Calculated properties

compound & case & functional & remark & NQCC C_Q for ¹⁷O [MHz] \\
\hline
a-InGaZnO$_4$ obtained at a quenching rate of 270 K ps⁻¹ & O atom (bonded to 2 In, 1 Ga and 1 Zn; to 1 In, 1 Ga and 1 Zn without the defect; 2.89 Å from the defect) at an O vacancy holding one H (charge +1; as H on metal; the missing O was bonded to 2 In and 2 Ga; nearest metals Ga at 1.9 Å, In at 2.2 Å, Ga at 2.6 Å, In at 2.8 Å and In at 3.5 Å) & HSE06 on r²SCAN geometries & such values missed their lab check; a learned potential made the glass & -3.78 \\